Calculated properties

When a bilayer with PbO on top of MoxW1−xSe2 (x = 0.75) is calculated with r2SCAN+rVV10, the interlayer binding energy is 13.6 meV Å⁻², the interface spacing is 3.65 Å and the interfacial dipole is -0.205 eV.
We ran r2SCAN+rVV10 on a bilayer with ZrSe2 on top of MoSe2 and found that its interlayer binding energy is 15.6 meV Å⁻², its interface spacing is 3.50 Å and its interfacial dipole is 0.0757 eV.
We ran r2SCAN+rVV10 on a bilayer with CdI2 on top of SnS2 and found that its interlayer binding energy is 10.5 meV Å⁻², its interface spacing is 3.60 Å and its interfacial dipole is -0.0515 eV.
When ZrNI on In2Se3-tet is calculated with r2SCAN+rVV10, the interlayer binding energy is 13.2 meV Å⁻², the interface spacing is 3.65 Å and the interfacial dipole is -0.0653 eV.